Simulation summary

compound & space group & functional & bulk modulus [GPa] \\
\hline
V7Se8 & P-3m1 & r²SCAN+D4 & 83 \\